With r2SCAN shifted to the HSE06 gap, we obtain for Ac<sub>2</sub>N<sub>2</sub>Te in No. 15 a refractive index at 589 nm (nearly perpendicular to the bc plane) of 3.00, a refractive index at 589 nm (along b) of 3.02 and a refractive index at 589 nm (at 7° from c) of 3.13.
Calculations on Sc<sub>5</sub>In<sub>2</sub> in No. 166 with r2SCAN meta-GGA yield a net magnetic moment of 0.1 μB/atom.
With r2SCAN meta-GGA, we obtain for Mg<sub>4</sub>Pd<sub>5</sub>Pt<sub>4</sub> in No. 87 a plasma frequency of 3.42 eV, a rms Fermi velocity of 3.72 ×10⁵ m/s, a resistivity times mean free path of 17.7 ×10⁻¹⁶ Ω m², a lowest plasma frequency of 3.29 eV, a highest plasma frequency of 3.66 eV and a resistivity times mean free path along best axis of 14.0 ×10⁻¹⁶ Ω m².
Calculations on C<sub>17</sub>H<sub>13</sub>NOS<sub>2</sub> in No. 2 with HSE06 hybrid DFT yield a theoretical band gap of 2.5 eV.